{"formula": "cubic TiC", "sg": "Fm3̄m, No. 225", "case": "interstitial lithium diffusion", "xc": "r2SCAN", "Bader charge on Li at the saddle point [e]": 0.78, "local magnetic moment on Li in the transition state [μB]": 0, "V_rel (saddle point) [Å3]": 10.7, "d_min(Li-C) at the TS [Å]": 1.73, "d_min(Li-Ti) at the TS [Å]": 1.91}
{"formula": "hexagonal TaN", "sg": "P6̄m2, No. 187", "case": "interstitial lithium diffusion", "xc": "r2SCAN", "Bader charge on Li at the saddle point [e]": 0.74, "local magnetic moment on Li in the transition state [μB]": 0, "V_rel (saddle point) [Å3]": 10.4, "d_min(Li-N) at the TS [Å]": 1.60, "d_min(Li-Ta) at the TS [Å]": 1.88}